Relaxed structures from a DFT study of these cases:
- a regular Si-Si bond with added Cl near the interface of SiO2 on Si0.75Ge0.25(001) strained to Si
- a regular Si-Si bond near the interface of SiO2 on Si0.75Ge0.25(001) strained to Si

They can include metastable forms and reference structures, such as a clean host or a free molecule. Learned potentials proposed many of the starting structures, and made any amorphous part.

A periodic cell (ClGe20H6O69Si113, charge -1), relaxed in r2SCAN:
209
Lattice="10.8886 0 0 0 10.8886 0 0.5327 0.1803 30.2467" pbc="T T T"
O 2.827 8.216 0.128
O 8.321 2.729 0.249
Si 4.414 4.114 0.636
Si 1.668 7.124 0.57
Si 3.949 9.336 0.601
Si 1.266 1.292 0.672
Si 9.15 9.089 0.742
Si 7.261 1.568 0.756
Si 7.456 7.381 0.758
Si 9.408 3.808 0.867
Si 2.823 5.432 1.813
Si 2.829 0.059 1.926
Si 0.11 8.206 1.95
Si 5.588 8.223 1.919
Si 5.687 2.764 2.041
Si 8.299 5.538 1.99
Si 0.063 2.638 2.149
Si 8.316 10.858 2.069
Si 4.214 6.79 3.225
Si 4.22 1.405 3.293
Si 1.518 4.094 3.286
Si 1.486 9.568 3.307
Si 6.99 4.151 3.392
Si 9.717 6.815 3.356
Si 6.87 9.57 3.374
Si 9.637 1.291 3.483
Si 2.888 8.188 4.616
Si 2.894 2.778 4.665
Si 8.331 2.764 4.747
Ge 0.162 5.425 4.731
Ge 5.536 5.465 4.717
Si 8.323 8.213 4.667
Ge 5.524 0.035 4.752
Ge 0.146 10.837 4.8
Ge 1.543 1.413 6.094
Ge 6.95 1.418 6.138
Si 4.203 4.089 6.119
Si 9.684 4.071 6.137
Ge 1.559 6.849 6.094
Ge 6.974 6.863 6.082
Si 4.179 9.51 6.096
Si 9.637 9.496 6.15
Si 0.159 2.739 7.5
Si 5.57 2.773 7.502
Si 2.892 5.459 7.5
Si 8.331 5.462 7.455
Si 0.143 8.175 7.488
Si 5.585 8.21 7.467
Si 2.867 10.893 7.468
Si 8.321 10.9 7.503
Si 4.201 1.39 8.811
Si 1.535 4.078 8.845
Si 6.976 4.125 8.82
Si 4.26 6.84 8.837
Si 9.676 6.812 8.827
Si 1.518 9.534 8.83
Si 6.952 9.54 8.846
Si 9.675 1.39 8.854
Si 2.905 2.745 10.218
Si 8.35 2.813 10.185
Ge 5.604 5.45 10.24
Ge 11.037 5.432 10.207
Si 2.931 8.225 10.182
Si 8.317 8.16 10.184
Ge 5.554 10.925 10.193
Ge 11.021 10.868 10.23
Ge 6.917 1.503 11.54
Ge 1.554 1.371 11.622
Si 4.244 4.076 11.636
Si 9.677 4.114 11.642
Ge 1.609 6.809 11.551
Si 9.633 9.479 11.583
Si 4.242 9.557 11.624
Ge 7.002 6.818 11.675
Si 8.229 10.926 12.798
Si 11.057 8.102 12.882
Si 11.063 2.767 12.955
Si 2.961 5.462 13.002
Si 5.604 8.223 12.994
Si 2.92 10.894 13.035
Si 5.605 2.813 13.072
Si 8.355 5.429 13.1
Si 9.595 1.363 14.106
Si 1.509 9.439 14.238
Si 1.577 4.089 14.316
Si 6.973 9.627 14.28
Si 4.261 1.406 14.41
Si 9.777 6.813 14.382
Si 4.302 6.856 14.383
Si 6.981 4.116 14.532
Si 10.608 10.505 15.245
Si 8.933 8.807 15.278
Si 8.308 2.504 15.702
Si 2.749 8.066 15.683
Si 2.977 2.843 15.769
Ge 11.067 5.331 15.794
Ge 5.542 10.846 15.812
Ge 5.819 5.769 15.917
O 10.982 0.21 16.732
O 2.086 1.964 16.855
Si 10.033 3.477 16.904
Si 3.912 9.543 17.009
Si 4.169 4.484 17.056
Si 7.203 0.961 17.197
Si 1.746 6.48 17.167
Si 0.559 1.651 17.332
Si 8.479 8.963 17.516
O 2.962 5.468 17.62
H 2.973 10.532 17.599
O 8.05 10.553 17.761
Ge 6.866 7.197 17.873
O 4.927 3.798 18.327
H 9.646 3.874 18.27
O 9.881 8.652 18.301
O 6.747 1.887 18.459
O 1.051 7.055 18.524
Si 5.137 8.574 18.719
O 0.485 1.403 18.915
Si 6.262 3.297 19.11
O 7.471 4.369 19.061
Si 10.539 7.498 19.237
O 9.581 6.179 19.319
O 5.515 10.004 19.455
Si 7.972 5.882 19.577
O 4.42 7.632 19.853
Si 10.947 1.263 20.445
Cl 7.709 8.335 20.363
O 5.795 3.038 20.634
O 9.335 1.18 20.707
O 10.919 8.153 20.677
Si 5.56 10.421 21.022
O 0.696 10.757 20.998
O 4.532 0.766 21.215
O 0.617 2.59 21.15
O 7.848 5.655 21.196
O 3.231 3.01 21.332
Si 4.544 7.68 21.466
O 7.003 10.975 21.493
Si 4.67 2.332 21.558
Si 10.895 9.444 21.659
O 1.575 4.984 21.773
Si 8.545 0.333 21.854
Si 1.772 3.362 21.946
O 4.994 9.177 21.913
O 3.044 7.313 21.961
O 5.556 6.588 22.094
O 9.395 9.867 22.112
Si 6.988 5.963 22.511
Si 2.333 6.076 22.694
O 0.811 9.081 23.012
O 5.164 2.479 23.095
O 8.566 1.167 23.244
O 6.846 4.525 23.238
O 3.505 5.235 23.44
O 1.587 2.851 23.466
O 7.66 6.95 23.624
O 1.344 6.647 23.836
Si 6.066 3.398 24.062
H 1.948 3.359 24.199
Si 0.644 8.047 24.231
O 9.989 7.744 24.509
Si 8.048 1.202 24.759
O 7.055 2.464 24.935
Si 8.56 7.18 24.939
Si 3.844 5.103 24.997
O 5.119 4.149 25.136
O 7.264 10.703 25.12
O 2.551 4.347 25.624
O 4.088 6.559 25.636
O 1.303 8.656 25.564
O 9.331 1.43 25.729
O 8.722 5.758 25.726
O 7.935 8.279 25.97
O 5.436 8.839 25.999
H 2.845 10.598 26.093
Si 6.91 9.516 26.165
O 0.742 2.666 26.496
Si 4.55 7.674 26.71
Si 2.142 9.455 26.683
Si 10.117 2.214 26.895
Si 2.007 3.566 26.923
O 9.316 3.587 27.245
Si 8.983 5.179 27.21
O 3.234 8.406 27.311
O 3.19 2.64 27.507
O 6.966 10.2 27.644
O 5.361 4.187 27.715
O 10.242 6.012 27.842
O 5.411 6.874 27.842
O 1.122 10.01 27.817
O 5.414 1.476 27.972
O 1.671 4.705 28.003
O 10.269 1.159 28.124
O 7.65 5.428 28.088
Si 4.61 2.85 28.243
Si 6.069 5.489 28.381
Si 6.184 0.247 28.704
Si 0.577 5.565 28.808
Si 10.991 10.764 28.814
O 9.91 9.7 29.397
O 1.366 6.803 29.483
O 5.118 10.21 29.503
H 7.73 7.334 29.566
O 7.246 0.935 29.7
O 4.402 3.141 29.831
H 2.308 2.365 29.872
O 10.839 4.574 29.9
O 5.818 5.378 29.986
O 0.878 0.355 30.148

A periodic cell (ClGe20H6O69Si113, net moment 1 μB), relaxed in r2SCAN:
209
Lattice="10.8886 0 0 0 10.8886 0 0.5327 0.1803 30.2467" pbc="T T T"
O 2.821 8.201 0.135
O 8.333 2.718 0.242
Si 4.412 4.113 0.649
Si 1.659 7.112 0.578
Si 3.941 9.323 0.61
Si 1.273 1.291 0.705
Si 7.457 7.375 0.743
Si 9.145 9.097 0.733
Si 7.258 1.573 0.754
Si 9.441 3.787 0.839
Si 2.814 5.421 1.826
Si 2.831 0.045 1.944
Si 0.104 8.208 1.949
Si 5.587 8.207 1.919
Si 8.323 5.529 1.96
Si 5.697 2.77 2.051
Si 8.302 10.852 2.071
Si 0.056 2.623 2.173
Si 4.212 6.777 3.232
Si 4.225 1.401 3.299
Si 1.513 4.081 3.301
Si 1.482 9.556 3.318
Si 7.012 4.152 3.387
Si 9.715 6.808 3.353
Si 6.864 9.555 3.379
Si 9.624 1.276 3.495
Si 2.883 8.172 4.624
Si 2.892 2.764 4.676
Ge 0.154 5.416 4.737
Ge 5.542 5.45 4.717
Si 8.316 8.197 4.674
Si 8.326 2.753 4.757
Ge 0.137 10.821 4.81
Ge 5.52 10.911 4.759
Ge 1.537 1.396 6.104
Ge 6.944 1.405 6.145
Si 4.206 4.075 6.124
Si 9.681 4.058 6.146
Ge 1.554 6.834 6.102
Ge 6.967 6.847 6.096
Si 4.172 9.497 6.103
Si 9.629 9.477 6.161
Si 0.152 2.722 7.51
Si 5.564 2.754 7.514
Si 2.888 5.441 7.506
Si 8.322 5.44 7.468
Si 0.136 8.154 7.499
Si 5.572 8.193 7.478
Si 2.858 10.873 7.48
Si 8.311 10.884 7.512
Si 4.193 1.371 8.822
Si 6.97 4.099 8.838
Si 9.669 6.788 8.839
Si 1.508 9.514 8.843
Si 9.667 1.371 8.866
Si 1.531 4.059 8.852
Si 4.245 6.823 8.852
Si 6.939 9.525 8.855
Si 2.895 2.724 10.227
Si 8.339 2.781 10.209
Ge 5.595 5.432 10.248
Ge 11.027 5.401 10.221
Si 8.309 8.144 10.185
Si 2.908 8.199 10.205
Ge 11.013 10.849 10.244
Ge 5.535 10.9 10.21
Ge 1.549 1.349 11.635
Ge 6.907 1.461 11.566
Si 4.234 4.057 11.64
Ge 1.58 6.784 11.578
Si 4.216 9.536 11.643
Si 9.621 9.456 11.591
Si 9.674 4.079 11.661
Ge 6.997 6.806 11.675
Si 8.22 10.879 12.831
Si 11.023 8.082 12.911
Si 11.058 2.724 12.984
Si 2.944 5.431 13.012
Si 5.594 8.207 12.997
Si 5.584 2.784 13.077
Si 8.357 5.423 13.093
Si 2.891 10.868 13.065
Si 9.589 1.308 14.139
Si 1.568 4.062 14.337
Si 1.466 9.411 14.275
Si 6.944 9.592 14.322
Si 4.249 1.38 14.428
Si 9.75 6.791 14.427
Si 4.28 6.851 14.372
Si 6.985 4.103 14.491
Si 10.576 10.461 15.336
Si 8.838 8.731 15.4
Si 8.317 2.536 15.675
Si 2.748 8.055 15.698
Si 2.974 2.817 15.785
Ge 11.078 5.327 15.819
Ge 5.554 10.852 15.847
Ge 5.791 5.716 15.862
O 11.022 0.206 16.778
O 2.095 1.977 16.912
Si 10.036 3.476 16.911
Si 3.889 9.562 17.012
Si 4.187 4.44 17.051
Si 7.242 1.031 17.167
Si 1.79 6.449 17.179
Si 0.563 1.66 17.368
O 3.002 5.434 17.615
H 2.944 10.534 17.62
Ge 6.832 7.164 17.715
O 8.215 10.693 17.686
Si 8.579 9.087 17.772
O 10.121 8.623 18.119
O 4.97 3.804 18.33
H 9.617 3.856 18.273
O 6.791 1.901 18.47
O 1.164 6.98 18.588
Si 5.134 8.613 18.702
O 0.457 1.438 18.951
Si 6.272 3.283 19.138
O 7.485 4.367 19.158
O 9.596 6.225 19.224
Si 10.638 7.493 19.19
Si 8.001 5.897 19.471
O 5.482 10.017 19.501
O 4.554 7.577 19.831
Cl 8.017 8.828 19.863
Si 10.908 1.255 20.474
O 5.777 2.998 20.639
O 10.913 8.151 20.648
O 9.294 1.133 20.718
O 0.666 10.744 20.997
O 7.831 6.092 21.079
Si 5.516 10.425 21.079
O 0.559 2.568 21.215
O 4.512 0.769 21.322
O 3.195 3.002 21.308
Si 4.522 7.64 21.456
Si 4.638 2.356 21.593
O 6.977 10.905 21.57
Si 10.889 9.423 21.662
O 1.528 4.956 21.791
Si 8.532 0.288 21.888
O 3.008 7.26 21.871
O 4.97 9.135 21.908
Si 1.747 3.339 21.968
O 5.528 6.58 22.135
O 9.377 9.809 22.128
Si 7.013 6.037 22.466
Si 2.307 6.054 22.684
O 6.999 4.506 22.996
O 0.828 9.065 22.996
O 5.137 2.611 23.112
O 8.593 1.136 23.258
O 3.49 5.233 23.424
O 1.625 2.816 23.486
O 7.644 6.971 23.633
O 1.347 6.651 23.832
Si 6.171 3.514 23.968
H 2.118 3.248 24.191
Si 0.646 8.049 24.233
O 9.984 7.751 24.477
Si 8.048 1.234 24.765
O 7.11 2.549 24.856
Si 8.557 7.215 24.947
O 5.354 4.437 25.016
Si 3.916 5.149 24.968
O 7.21 10.772 25.136
O 2.762 4.21 25.616
O 3.995 6.62 25.61
O 1.291 8.664 25.563
O 9.322 1.444 25.742
O 8.717 5.803 25.742
O 7.943 8.345 25.942
O 5.429 8.849 25.978
H 2.808 10.63 26.058
Si 6.887 9.554 26.163
O 0.741 2.702 26.435
Si 4.518 7.704 26.693
Si 2.124 9.489 26.674
Si 10.13 2.245 26.884
Si 2.018 3.57 26.898
O 9.322 3.613 27.228
Si 8.945 5.194 27.223
O 3.229 8.463 27.313
O 3.092 2.612 27.628
O 5.243 4.181 27.688
O 6.941 10.21 27.65
O 1.624 4.805 27.848
O 5.368 6.865 27.803
O 1.103 10.036 27.804
O 10.159 6.037 27.924
O 5.371 1.47 27.968
O 7.573 5.382 28.049
O 10.298 1.208 28.124
Si 4.554 2.829 28.276
Si 5.996 5.47 28.347
Si 6.157 0.255 28.712
Si 0.56 5.562 28.791
Si 10.994 10.799 28.815
O 9.904 9.742 29.397
O 1.355 6.779 29.497
O 5.105 10.21 29.518
H 7.717 7.319 29.554
O 7.22 0.957 29.696
H 2.325 2.399 29.945
O 4.425 3.109 29.869
O 10.912 4.489 29.861
O 5.768 5.376 29.956
O 0.897 0.371 30.143

A periodic cell (ClGe20H6O69Si113, net moment 1 μB), relaxed in r2SCAN:
209
Lattice="10.8886 0 0 0 10.8886 0 0.5327 0.1803 30.2467" pbc="T T T"
O 2.816 8.197 0.146
O 8.331 2.712 0.244
Si 4.415 4.111 0.644
Si 1.655 7.104 0.584
Si 3.935 9.321 0.621
Si 1.28 1.297 0.713
Si 7.456 7.38 0.743
Si 9.144 9.107 0.733
Si 7.254 1.57 0.763
Si 9.444 3.786 0.826
Si 2.814 5.415 1.83
Si 5.584 8.204 1.927
Si 2.826 0.042 1.958
Si 8.324 5.528 1.954
Si 0.097 8.205 1.953
Si 5.692 2.769 2.058
Si 8.296 10.85 2.084
Si 0.05 2.624 2.175
Si 4.208 6.773 3.239
Si 4.22 1.398 3.314
Si 1.509 4.076 3.31
Si 1.474 9.551 3.327
Si 7.01 4.152 3.389
Si 9.705 6.806 3.362
Si 6.857 9.549 3.393
Si 9.619 1.278 3.503
Si 2.875 8.167 4.633
Si 2.882 2.756 4.693
Ge 0.145 5.412 4.747
Ge 5.537 5.444 4.724
Si 8.302 8.185 4.694
Si 8.318 2.753 4.764
Ge 0.13 10.818 4.819
Ge 5.514 10.905 4.775
Ge 1.527 1.387 6.127
Si 4.2 4.071 6.135
Ge 1.545 6.83 6.114
Ge 6.949 6.833 6.122
Si 4.16 9.49 6.119
Ge 6.939 1.405 6.158
Si 9.67 4.052 6.16
Si 9.62 9.475 6.169
Si 0.133 2.713 7.532
Si 5.555 2.749 7.529
Si 2.879 5.435 7.518
Si 8.306 5.421 7.495
Si 11.011 8.15 7.51
Si 5.548 8.181 7.504
Si 2.848 10.861 7.505
Si 8.305 10.881 7.524
Si 4.191 1.364 8.84
Si 9.652 6.785 8.848
Si 9.652 1.36 8.9
Si 1.52 4.053 8.862
Si 6.957 4.075 8.877
Si 4.215 6.814 8.889
Si 1.489 9.502 8.868
Si 6.928 9.522 8.859
Si 2.885 2.718 10.236
Ge 11.006 5.394 10.222
Si 8.296 8.151 10.192
Ge 5.532 10.887 10.226
Si 8.309 2.739 10.267
Ge 5.585 5.427 10.274
Si 2.859 8.179 10.252
Ge 11.006 10.842 10.279
Ge 1.505 6.768 11.636
Si 9.602 9.448 11.621
Si 4.197 9.532 11.647
Ge 1.554 1.347 11.66
Ge 6.897 1.39 11.653
Si 4.217 4.046 11.654
Si 9.663 4.074 11.668
Ge 6.985 6.827 11.684
Si 8.225 10.804 12.946
Si 11.052 2.723 12.99
Si 2.907 5.411 13.021
Si 10.937 8.074 12.986
Si 5.564 8.213 13.008
Si 5.544 2.753 13.101
Si 8.359 5.446 13.082
Si 2.9 10.861 13.091
Si 9.594 1.318 14.17
Si 1.458 9.387 14.263
Si 1.558 4.041 14.365
Si 6.961 4.133 14.421
Si 4.236 6.851 14.351
Si 6.905 9.517 14.43
Si 4.236 1.36 14.508
Si 9.669 6.793 14.537
Si 10.751 10.608 15.382
Si 8.349 2.67 15.611
Si 2.767 8.091 15.711
Si 2.991 2.851 15.848
Ge 11.11 5.365 15.827
Ge 5.722 5.664 15.783
Si 8.23 8.184 15.852
Ge 5.619 10.885 15.924
O 0.6 0.42 16.646
Si 10.055 3.55 16.919
Si 4.219 4.441 17.017
Si 3.902 9.604 17.033
Si 7.382 1.185 17.113
O 2.204 2.295 17.206
Si 1.85 6.46 17.181
Si 0.664 1.829 17.439
O 8.649 0.18 17.493
Ge 6.789 7.11 17.496
Si 9.089 9.488 17.544
O 3.061 5.448 17.608
H 2.965 10.573 17.656
O 10.51 8.848 18.059
O 5.055 3.824 18.271
H 9.601 3.92 18.272
O 6.924 1.969 18.467
O 1.238 6.948 18.61
Si 5.186 8.592 18.638
O 0.34 1.424 18.949
Si 6.351 3.345 19.108
O 9.592 6.422 19.074
Si 10.738 7.599 19.126
O 7.537 4.459 19.158
Si 8.011 6.025 19.347
Cl 8.155 9.091 19.427
O 5.516 9.985 19.474
O 4.686 7.531 19.79
Si 10.878 1.274 20.495
O 5.82 3.044 20.593
O 10.958 8.172 20.621
O 9.273 1.149 20.761
O 7.803 6.307 20.952
Si 5.505 10.421 21.039
O 0.656 10.772 21.01
O 0.578 2.585 21.197
O 4.555 0.81 21.26
O 3.226 3.03 21.262
Si 4.537 7.641 21.407
Si 4.679 2.397 21.536
Si 10.896 9.43 21.645
O 6.98 10.825 21.552
O 1.529 4.951 21.789
O 3.019 7.231 21.778
Si 8.521 0.237 21.883
Si 1.781 3.34 21.944
O 4.895 9.158 21.86
O 9.354 9.743 22.052
O 5.546 6.636 22.161
Si 7.061 6.122 22.385
Si 2.325 6.061 22.65
O 7.06 4.573 22.883
O 0.825 9.093 22.987
O 5.19 2.668 23.051
O 8.602 1.043 23.271
O 3.507 5.251 23.4
O 1.693 2.789 23.455
O 7.729 7.011 23.568
O 1.384 6.686 23.797
Si 6.237 3.586 23.878
H 2.198 3.214 24.156
Si 0.683 8.074 24.227
O 10.034 7.766 24.522
Si 8.048 1.254 24.76
O 7.18 2.62 24.763
O 5.423 4.501 24.941
Si 3.957 5.163 24.937
Si 8.58 7.25 24.925
O 7.153 10.844 25.18
O 1.36 8.7 25.534
O 2.829 4.197 25.6
O 4.004 6.626 25.601
O 9.325 1.456 25.735
O 8.698 5.841 25.735
O 7.943 8.397 25.885
O 5.425 8.859 25.98
H 2.854 10.656 26.122
Si 6.873 9.581 26.164
O 0.762 2.715 26.398
Si 4.525 7.703 26.692
Si 2.153 9.5 26.69
Si 10.152 2.262 26.862
Si 2.042 3.578 26.87
O 9.346 3.635 27.195
Si 8.952 5.211 27.206
O 3.239 8.454 27.328
O 3.094 2.617 27.628
O 5.256 4.173 27.667
O 6.939 10.191 27.67
O 1.625 4.815 27.811
O 5.384 6.859 27.789
O 1.098 10.023 27.801
O 10.166 6.051 27.911
O 5.373 1.462 27.963
O 7.585 5.373 28.047
O 10.326 1.226 28.104
Si 4.562 2.826 28.266
Si 6.006 5.462 28.336
Si 6.153 0.25 28.721
Si 0.565 5.558 28.774
Si 11.003 10.811 28.808
O 9.904 9.77 29.402
O 1.362 6.763 29.499
O 5.094 10.214 29.529
H 7.71 7.323 29.555
O 7.213 0.955 29.705
O 10.908 4.476 29.835
O 4.44 3.107 29.859
O 5.77 5.37 29.945
H 2.344 2.418 29.973
O 0.918 0.384 30.128

A periodic cell (ClGe20H6O69Si113, charge +1), relaxed in r2SCAN:
209
Lattice="10.8886 0 0 0 10.8886 0 0.5327 0.1803 30.2467" pbc="T T T"
O 2.799 8.177 0.156
O 8.315 2.692 0.251
Si 4.393 4.091 0.642
Si 1.638 7.083 0.586
Si 3.917 9.302 0.626
Si 1.262 1.269 0.714
Si 7.435 7.357 0.748
Si 9.122 9.085 0.736
Si 7.237 1.55 0.763
Si 9.429 3.766 0.827
Si 2.796 5.396 1.834
Si 5.566 8.185 1.931
Si 2.809 0.022 1.963
Si 8.306 5.507 1.956
Si 0.078 8.185 1.954
Si 5.672 2.749 2.056
Si 8.278 10.83 2.087
Si 10.925 2.603 2.175
Si 4.19 6.753 3.242
Si 4.203 1.38 3.315
Si 1.492 4.057 3.311
Si 1.455 9.53 3.329
Si 6.991 4.132 3.388
Si 9.687 6.786 3.362
Si 6.839 9.53 3.396
Si 9.603 1.258 3.503
Si 2.857 8.148 4.634
Si 2.865 2.738 4.694
Ge 0.128 5.392 4.746
Ge 5.519 5.424 4.725
Si 8.284 8.165 4.694
Si 8.301 2.733 4.763
Ge 0.11 10.797 4.822
Ge 5.495 10.886 4.775
Ge 1.509 1.367 6.125
Si 4.182 4.052 6.137
Ge 1.527 6.81 6.112
Ge 6.932 6.813 6.121
Si 4.143 9.471 6.119
Ge 6.921 1.386 6.155
Si 9.653 4.033 6.159
Si 9.598 9.454 6.174
Si 5.54 2.731 7.528
Si 11.006 2.693 7.528
Si 2.861 5.418 7.518
Si 8.288 5.402 7.493
Si 10.995 8.129 7.509
Si 5.53 8.162 7.503
Si 2.831 10.844 7.503
Si 8.282 10.864 7.526
Si 4.172 1.347 8.837
Si 9.634 6.766 8.848
Si 9.633 1.344 8.895
Si 1.504 4.032 8.859
Si 6.94 4.058 8.877
Si 4.2 6.795 8.888
Si 1.475 9.482 8.864
Si 6.905 9.503 8.863
Si 2.877 2.708 10.233
Ge 10.99 5.372 10.218
Si 8.276 8.129 10.191
Ge 5.506 10.871 10.23
Si 8.292 2.722 10.265
Ge 5.57 5.41 10.276
Si 2.842 8.159 10.25
Ge 10.987 10.822 10.267
Ge 1.536 1.33 11.641
Ge 6.872 1.379 11.649
Ge 1.496 6.739 11.631
Si 9.588 9.432 11.612
Si 4.206 4.032 11.66
Si 9.637 4.065 11.668
Ge 6.968 6.809 11.688
Si 4.178 9.505 11.653
Si 8.19 10.772 12.93
Si 11.06 2.729 12.971
Si 2.897 5.394 13.032
Si 10.907 8.032 12.967
Si 5.552 8.194 13.018
Si 5.532 2.741 13.109
Si 8.338 5.43 13.095
Si 2.886 10.866 13.085
Si 9.516 1.36 14.117
Si 1.484 9.292 14.232
Si 1.552 4.026 14.386
Si 6.944 4.12 14.441
Si 4.232 6.829 14.363
Si 6.889 9.504 14.441
Si 4.224 1.352 14.521
Si 9.665 6.767 14.548
Si 10.942 10.798 15.163
Si 8.335 2.668 15.648
Si 2.779 8.063 15.746
Ge 5.716 5.657 15.812
Si 8.255 8.196 15.844
Si 2.981 2.834 15.871
Ge 11.106 5.349 15.851
Ge 5.604 10.874 15.932
O 0.549 0.396 16.594
Si 10.052 3.539 16.95
Si 7.368 1.156 17.129
Si 4.212 4.423 17.051
Si 3.893 9.602 17.051
O 2.18 2.233 17.206
Si 1.842 6.44 17.212
O 8.629 0.128 17.485
Si 0.637 1.797 17.453
Ge 6.798 7.115 17.517
O 3.048 5.425 17.641
Si 9.022 9.44 17.649
H 2.94 10.564 17.659
O 10.475 8.835 18.084
O 5.051 3.791 18.291
H 9.602 3.89 18.309
O 6.931 1.948 18.481
O 1.236 6.955 18.631
Si 5.18 8.6 18.66
O 11.182 1.287 18.92
Si 6.355 3.325 19.128
O 7.535 4.447 19.142
O 9.594 6.414 19.1
Si 10.738 7.594 19.162
Si 8.017 6.003 19.374
Cl 8.132 9.069 19.504
O 5.514 9.996 19.478
O 4.696 7.529 19.801
Si 10.879 1.26 20.494
O 5.841 3.032 20.614
O 10.952 8.188 20.644
O 9.279 1.162 20.785
O 7.797 6.273 20.97
O 0.617 2.611 21.072
Si 5.504 10.431 21.051
O 0.662 10.781 21.055
O 4.545 0.812 21.26
O 3.245 3.051 21.253
Si 4.541 7.639 21.424
O 6.981 10.842 21.546
Si 4.682 2.397 21.552
O 1.535 4.971 21.745
Si 10.894 9.44 21.684
O 3.019 7.244 21.786
Si 8.517 0.257 21.91
Si 1.78 3.359 21.895
O 4.909 9.158 21.864
O 9.347 9.758 22.069
O 5.545 6.627 22.168
Si 7.054 6.102 22.411
Si 2.316 6.065 22.643
O 7.046 4.556 22.91
O 0.815 9.093 23.021
O 5.183 2.652 23.067
O 8.58 1.06 23.293
O 1.63 2.792 23.394
O 3.488 5.246 23.396
O 7.73 7 23.576
O 1.357 6.672 23.781
Si 6.218 3.573 23.909
H 2.105 3.204 24.125
Si 0.672 8.057 24.249
O 10.023 7.757 24.544
Si 8.022 1.242 24.788
O 7.152 2.607 24.802
Si 3.922 5.149 24.941
Si 8.57 7.233 24.944
O 5.39 4.492 24.952
O 7.132 10.822 25.181
O 2.788 4.174 25.582
O 3.964 6.607 25.614
O 1.362 8.662 25.555
O 8.684 5.819 25.743
O 9.299 1.43 25.762
O 7.924 8.377 25.898
O 5.405 8.833 25.976
H 2.834 10.637 26.136
Si 6.85 9.559 26.169
O 0.74 2.689 26.396
Si 4.506 7.682 26.699
Si 2.143 9.479 26.709
Si 10.134 2.241 26.879
Si 2.019 3.557 26.865
O 9.332 3.616 27.21
Si 8.937 5.192 27.217
O 3.233 8.442 27.352
O 3.078 2.6 27.619
O 5.242 4.152 27.671
O 6.913 10.171 27.674
O 1.606 4.793 27.809
O 5.37 6.837 27.79
O 1.08 9.997 27.815
O 10.151 6.034 27.919
O 5.354 1.443 27.97
O 10.318 1.21 28.124
O 7.57 5.355 28.058
Si 4.542 2.808 28.267
Si 5.99 5.442 28.339
Si 6.133 0.232 28.725
Si 0.551 5.537 28.775
Si 10.984 10.787 28.819
O 9.879 9.748 29.408
O 1.35 6.741 29.502
O 5.076 10.198 29.54
H 7.687 7.302 29.56
O 7.197 0.934 29.709
O 10.896 4.458 29.842
O 4.41 3.091 29.86
O 5.75 5.352 29.949
H 2.323 2.38 29.962
O 0.895 0.348 30.148
